amorphous In-Zn-O with In:Zn = 2:1, O atom (bonded to 3 In at 2.05 to 2.12 Å), undefected host, quenched structure no. 5
functional: r²SCAN
remark: such values missed their lab check; a learned potential made the glass
¹⁷O C_Q: 5.54 MHz
asymmetry ηQ of the quadrupole coupling tensor: 0.34

SiMe3(NMe2) adsorbed on β-Si3N4(0001) with 6.0 Cl and 6.0 NH per nm², molecular adsorption, coverage 0.67 nm⁻²
functional: r2SCAN+rVV10
remark: not checked against measurements
adsorption energy E_ads (negative = exothermic): -0.41 eV